Simulation summary

[r²SCAN] interstitial Ca atom in amorphous SiOC with 9% C and no H, charge 0 e, most stable site in each amorphous cell, cell-averaged (remark: not checked against measurements; the glass is a bond-switching model): solution energy (against bulk Ca) = -1.67 eV, solution energy (against a free Ca atom) = -3.77 eV